DFT results

Compound & Theory & Result \\
\hline
Cmcm NiB(111) on P42/mnm SnO2(100), fit 2 & r2SCAN+rVV10 & shortest interatomic distance across the interface 1.35 Å; interface dipole -0.933 eV \\
ZrPtGe(100) grown on LiF(100) & r2SCAN+rVV10 & shortest interatomic distance across the interface 2.23 Å; interface dipole 1.35 eV \\
MoSi2(110) grown on B6O(0001), coincidence cell 3 & r2SCAN+rVV10 & shortest interatomic distance across the interface 2.03 Å; interface dipole -0.776 eV \\
Yb(100) grown on CaS(100) & r2SCAN+rVV10 & shortest interatomic distance across the interface 2.96 Å; interface dipole 0.418 eV \\
cubic ZnS(110) grown on BiAlO3(11-20) & r2SCAN+rVV10 & shortest interatomic distance across the interface 1.95 Å \\
Fe(100) grown on SrHfO3(010) & r2SCAN+rVV10 & shortest interatomic distance across the interface 1.96 Å; interface dipole 0.610 eV \\
Mo3B2(201) grown on CuAlTe2(110) & r2SCAN+rVV10 & shortest interatomic distance across the interface 2.09 Å; interface dipole 0.400 eV \\
Al(100) grown on InGaAs2(112) [zincblende (110)] & r2SCAN+rVV10 & shortest interatomic distance across the interface 2.48 Å; interface dipole -0.0303 eV \\
ZrRu(100) grown on SnO(001) & r2SCAN+rVV10 & shortest interatomic distance across the interface 2.51 Å; interface dipole -0.0808 eV \\
Co2FeSi(111) grown on MgBr2(0001) & r2SCAN+rVV10 & shortest interatomic distance across the interface 2.72 Å; interface dipole 1.33 eV \\
Pt(111) grown on TeO3(0001) & r2SCAN+rVV10 & shortest interatomic distance across the interface 1.96 Å; interface dipole -2.64 eV \\
RuO2(100) grown on Li2Te(110), coincidence cell 4 & r2SCAN+rVV10 & shortest interatomic distance across the interface 1.81 Å; interface dipole 0.839 eV \\
F-43m CdS(110) on Ia-3d Y3Al5O12(110) & r2SCAN+rVV10 & shortest interatomic distance across the interface 2.10 Å \\
TiC(100) grown on HfSiO4(110) & r2SCAN+rVV10 & shortest interatomic distance across the interface 2.16 Å; interface dipole -0.387 eV \\
HfMo2(100) grown on SrBi2Ta2O9(100) & r2SCAN+rVV10 & shortest interatomic distance across the interface 1.98 Å; interface dipole -1.97 eV \\
Pm-3m FeCo(110) on Pnma SrHfO3(001) & r2SCAN+rVV10 & shortest interatomic distance across the interface 2.07 Å; interface dipole 2.18 eV \\